DFT results

Al4N3As (space group P3m1, trigonal), on the lattice of Al4N3P
functional: r²SCAN+D3(BJ)
average nearest-neighbor distance: 2.004 Å
average distance from the As site to the atoms in its nearest-neighbour shell: 2.691 Å